DFT results

| Compound | Symmetry | Theory | Remark | Result |
|---|---|---|---|---|
| In₂GaPSb₂ | P4̄m2 | SOGGA11 | without LO-TO splitting | highest optical phonon frequency at Γ 283 cm⁻¹ |
| MoSi₃C₄ | P3m1 | RPA@r2SCAN | - | formation energy per atom 0.00 eV atom⁻¹ |
| Rb₄HClBr₂ | P2/m | MACE-MPA-0 (machine-learned potential) | - | lowest zone-center optical phonon frequency (negative if imaginary) 34.96 cm⁻¹ |
| MgAs2O6 | C2/m | r2SCAN meta-GGA | - | volume 12.3 Å³ per atom |
| ordered AlAs₀.₈Sb₀.₂ | I4̄m2 | PET-MAD-S 1.6 (machine-learned potential) | - | bulk modulus K 64 GPa |
| CaLa₂TiO₆ | C2/m | HSE06 hybrid DFT | - | volume 13.5 Å³ per atom |
| Ba₄N₂FBr | R3̄m | DFT (PBEsol) | - | volume 25.1 Å³ per atom |
| In₄PAsSb₂ | P4̄2m | PET-OMAD-S (machine-learned potential) | - | volume 30.5 Å³ per atom |